First-principles data

- Cu1 Ge1 Zr4 (P4/mcc): phonons alone in r2SCAN, at 300 K electronic mean free path ℓ at room temperature calculated with r²SCAN 1.8 nm
- Nb4 Ru1 Ta4 (I4/mmm): phonons alone in r2SCAN, at 300 K electronic mean free path ℓ at room temperature calculated with r²SCAN 3.9 nm
- Ga3 Mg1 Pr1 (Cmcm): phonons alone in r2SCAN, at 300 K electronic mean free path ℓ at room temperature calculated with r²SCAN 5.1 nm
- N6 Sc8 Zr1 (R-3): phonons alone in r2SCAN, at 300 K electronic mean free path ℓ at room temperature calculated with r²SCAN 8.7 nm